Calculated properties

[MACE-MPA-0 (machine-learned potential)] ordered AuGa₀.₅Al₀.₅Se₂ in I4̄2m: lowest q = 0 optical phonon frequency ν_opt (minus sign if imaginary) = -26.67 cm-1
[GGA-PBEsol] HfNbCAl in P6₃mc: calculated Eg = 0.00 eV
[N12] RuCu₈ in I4/mmm, at 12 GPa: volume = 11.1 Å³ per atom
[LDA] ScLaSi₂ in Amm2: volume = 21.3 Å³ per atom
[PET-MAD-S 1.6 (machine-learned potential)] Ti3V3Al2C4 in P-3m1 (remark: without LO-TO splitting): top zone-centre optical mode = 667 cm-1
[GGA-PBEsol] Pb5S2SeTe2 in C2/m: calculated Eg = 0.37 eV
[r2SCAN+D3(BJ)-ATM] BaAu₂O₄ in I4₁/a, +2.4% uniaxial strain along [001], other dimensions held: lowest q = 0 optical phonon frequency ν_opt (minus sign if imaginary) = 83.88 cm-1, mean clamped-ion dielectric constant = 5.957, mean long-wavelength refractive index = 2.441
[B1WC] KBa₂InBr₆ in R3: volume = 41.3 Å³ per atom
[r²SCAN] ordered In₀.₅Ga₀.₅AsO₄ in C2: mean clamped-ion dielectric constant = 2.867, mean long-wavelength refractive index = 1.693
[GGA-PBEsol] Na₂Cu₂SnTe₄ in C2/m: near-Fermi-level density of states (DOS, window half-width ≈ 0.2 eV) = 0.345 states/eV per atom, GH = 13.01 GPa, Young's modulus (Voigt–Reuss–Hill average) = 34.42 GPa, ν_VRH = 0.322, aggregate compressional wave velocity VP = 2.953 km s⁻¹, vt (polycrystal) = 1.512 km s⁻¹
[r2SCAN+D3(BJ)-ATM] KNaCdSnS₄ in I4̄ (remark: doubtful: the cell and its end members may not have kept one structure): mixing energy relative to K₂CdSnS₄ and Na₂CdSnS₄ in the I4̄ structure = -19.98 meV per atom
[PET-OMAD-S (machine-learned potential)] ordered Hf₀.₇₅Zr₀.₂₅H₂ in I4/mmm: volume = 8.6 Å³ per atom
[r²SCAN] ordered Ge₀.₅Si₀.₅C in R3m, +2.4% shear strain between [1-100] and [0001]: average distance from each atom to its closest neighbor = 1.771 Å, shortest center-to-vertex distance in the Si coordination polyhedron = 1.924 Å, largest Si–ligand distance in the first coordination shell = 1.937 Å
[r²SCAN] Hf2RuAl3 in R-3m: resistivity ρ at 300 K = 36.5 micro-ohm cm
[GGA-PBEsol] LaYMo₂N₆ in Pm, -1.2% uniaxial strain along [001] (remark: doubtful): εs = 26.0
[GGA-PBEsol] Li₅PS in P4/mmm, +0.8% uniaxial strain along [001]: volume = 13.9 Å³ per atom